With RPBE, we obtain for GaPSe₄ (#82) (ε_biax = -2.4% in the (001) plane) a strain energy Es of 2.019 meV atom⁻¹ and a half-trace of the in-plane stress tensor (compression negative) of -0.393 GPa.
With DFT-PBE, we obtain for indium gallium aluminum oxide (InGaAl₂O₆) (#8) ([100] axis strained uniaxially by +1%) an electron effective mass m* of 0.30 m_0.
Calculations on tantalum molybdenum nitride (TaMo₅N₆) (#12) ([010] axis strained uniaxially by -2.4%) with DFT-PBEsol yield a length of lattice vector a of 12.44 Å, a cell length b of 2.777 Å, a unit-cell parameter c of 7.561 Å, a density ρ of 10.49 g/cm³, a mean nearest-neighbor separation of 2.150 Å and a minimum first-shell coordination distance d_min of N of 2.139 Å.
With DFT (LDA), we obtain for a two-dimensional (2D) nanosheet of CdCl₂ (cadmium dichloride) (εyy = +3%, other strain components zero, y in-plane and ⊥ shortest lattice vector) (remark: without LO-TO splitting) a maximum zone-center phonon frequency (no LO-TO splitting) of 234 cm-1.
With RPBE, we obtain for wurtzite indium monophosphide an E − EZB of 5.88 meV atom⁻¹.
With DFT-PBE, we obtain for Ti₂TaNbCo₈ intermetallic (#160) (at 2.5 GPa) a density of states N(E) averaged over approximately EF ± 0.4 eV of 1.451 states/eV per atom.
With DFT (LDA), we obtain for C15 ZrMo₂ (#227) ([110] axis strained uniaxially by +1.6%) a density of states N(E) averaged over approximately EF ± 0.2 eV of 0.567 states/eV per atom.
With DFT-PBE, we obtain for Cd₄SbB₃O₁₀ (#8) (ε_biax = -3% in the (010) plane, all other strains zero) an electron effective mass m* of 1.05 m_0.